{"formula": "(110)-oriented Al₉Pd₂Sr surface", "sg": "I4₁/amd", "case": "SrAl termination above 2 Al", "xc": "DFT-r2SCAN", "electron work function [eV]": 3.4}
{"formula": "zinc-blende InP", "case": "In-site Be next to P-site C", "xc": "DFT-HSE06", "remark": "Be_In–C_P(+3) has rearranged away from the named sites; shallow levels aren't counted", "highest charge state in which the defect is stable [e]": 3}
{"formula": "Al₃Ni₂Y", "sg": "P6/mmm", "case": "dilute limit of Fe doping", "xc": "DFT-r2SCAN", "remark": "it replaces Al; with a chemical potential of -0.92 eV for the replaced atom", "heat of solution with respect to the pure elemental solute [eV]": 0.28}
{"formula": "AgInSeS", "sg": "Cc", "case": "In on Ag's site", "xc": "r2SCAN+rVV10 with HSE06 band edges", "remark": "further charges may be stable", "(+2/+1) thermodynamic transition level above the valence band edge [eV]": 1.16, "(+2/+1) thermodynamic transition level below the conduction band edge [eV]": 0.06, "(+1/0) thermodynamic transition level above the valence band edge [eV]": 1.21, "(+1/0) thermodynamic transition level below the conduction band edge [eV]": 0.01}
{"formula": "baddeleyite-type HfO₂", "case": "O-site F next to Hf-site Ti", "xc": "DFT-r2SCAN", "(+1/0) thermodynamic transition level above the valence band edge [eV]": 2.91, "(0/-1) thermodynamic transition level above the valence band edge [eV]": 4.12}
{"formula": "(0001)-oriented Pt₅Ba surface", "sg": "P6/mmm", "case": "a half-occupied layer of BaPt₂ termination above 3 Pt", "xc": "DFT-r2SCAN", "half the trace of the surface stress tensor (tensile positive) [N/m]": 2.7}
{"formula": "TiMg₆O₈", "sg": "Fm-3m", "case": "O monovacancy, 24e (0.23, 0, 0), under optimal growth conditions for forming this defect", "xc": "r2SCAN with HSE06 band edges", "remark": "further charges may be stable", "formation energy at the VBM for charge state +2 [eV]": -4.73, "formation energy at the VBM for charge state +1 [eV]": -1.72, "formation energy at the VBM for charge state 0 [eV]": 2.31}
{"formula": "LaNi2As2", "sg": "P4/nmm", "case": "(001) surface, ending in Ni over 2 As", "xc": "DFT-r2SCAN", "electron work function [eV]": 4.4}
{"formula": "(100)-oriented Cs₃HSe₂O₈ surface", "sg": "P2₁/m", "case": "2 Cs termination above 2 O", "xc": "DFT-r2SCAN", "calculated electronic band gap of the surface [eV]": 4.57}
{"formula": "AcH₂I", "sg": "P-3m1", "xc": "r2SCAN+rVV10", "E_exf per unit area [meV/Å^2]": 13.0, "exfoliation energy [meV per atom]": 26, "exfoliation energy for a more favorable stacking order [meV/Å^2]": 13.3}
{"formula": "monoclinic Ga₂O₃", "case": "O-site N next to Ga-site Zn", "xc": "DFT-HSE06", "remark": "N_O–Zn_Ga(+6) is lower with its parts further apart; N_O–Zn_Ga(+6) may not be converged", "metastable (+6/+5) thermodynamic transition level above the valence band edge [eV]": 0.60, "metastable (+6/+5) thermodynamic transition level below the conduction band edge [eV]": 3.59}
{"formula": "(10-14)-oriented ordered Hg₀.₅Cd₀.₅S surface", "sg": "R3m", "case": "a half-occupied layer of HgCd termination above 2 S, from the bulk band edges", "xc": "r2SCAN+rVV10", "E_vac − E_CBM [eV]": 5.2}
{"formula": "Ga0.889Al0.111Sb", "sg": "F-43m", "case": "random alloy", "xc": "r2SCAN+rVV10", "average Ga–Sb nearest-neighbor distance [Å]": 2.64, "average Al–Sb nearest-neighbor distance [Å]": 2.66}
{"formula": "Sr3In2P4", "sg": "Pnnm", "case": "(100) surface, ending in half a plane of Sr over In, from the bulk band edges", "xc": "DFT-HSE06", "ionisation energy [eV]": 3.6}
{"formula": "Nb₂PS₁₀", "sg": "P2₁2₁2", "xc": "DFT-HSE06", "calculated 1L band gap [eV]": 2.67}
{"formula": "KOH·4H2O", "sg": "P21/c", "case": "(100) surface, ending in H over OH2, from the bulk band edges", "xc": "DFT-HSE06", "ionisation energy [eV]": 6.6}
{"formula": "InMg₂AgSe₄", "sg": "I-42m", "case": "H interstitial, at the chemical potential limit most favorable to the defect", "xc": "r2SCAN+rVV10 with HSE06 band edges", "defect formation energy with EF halfway between the VBM and CBM [eV]": 1.44}
{"formula": "CrBaP₂O₇", "sg": "P-1", "xc": "r2SCAN+U", "calculated electronic band gap [eV]": 2.8}
{"formula": "BaGaF5", "sg": "P212121", "case": "Sn on Ga's site, in the growth that favours it most", "xc": "r2SCAN with HSE06 band edges", "formation energy at the VBM for charge state +1 [eV]": -4.35, "formation energy at the VBM for charge state 0 [eV]": 1.56, "formation energy at the VBM for charge state -1 [eV]": 7.15}
{"formula": "Ba2ScSbO6", "sg": "Fm-3m", "case": "Ba vacancy", "xc": "r2SCAN with HSE06 band edges", "remark": "further charges may be stable", "ZPL energy for electron capture by the -1 charge state [eV]": 4.59, "lattice relaxation energy for electron capture by the -1 charge state [eV]": 0.90, "mean phonon energy Eph for capture of an electron by the -1 charge state [meV]": 55, "lower bound on the HR factor for electron capture at charge -1": 16.4, "classical nonradiative multiphonon (NMP) barrier for electron capture in charge state -1 [eV]": 3.79, "peak emission energy Eem for electron capture at charge -1 (if radiative) [eV]": 3.69}
{"formula": "HgNa₄P₂", "sg": "R-3m", "case": "hole self-trapping", "xc": "r2SCAN+rVV10", "remark": "no self-trapped carrier was found", "polaron stabilization energy [eV]": 0.00}
{"formula": "IrBa₃O₅", "sg": "Immm", "xc": "DFT-r2SCAN", "ΔEf [eV per atom]": -2.3}
{"formula": "SbPS₄", "sg": "P-1", "case": "S-site F, atomic position 2i: 0.24, 0.63, 0.66", "xc": "r2SCAN+rVV10 with HSE06 band edges", "ZPL energy for electron capture by the 0 charge state [eV]": 1.48, "lattice relaxation energy for electron capture by the 0 charge state [eV]": 1.37}
{"formula": "IrPt₃Te₈", "sg": "C2/m", "xc": "r2SCAN+rVV10", "E_exf per unit area [meV/Å^2]": 36.4, "exfoliation energy [meV per atom]": 170, "exfoliation energy for a more favorable stacking order [meV/Å^2]": 36.7, "Fermi-level DOS of the isolated layer [per eV per atom]": 0.32, "work function W of the 2D sheet [eV]": 5.06}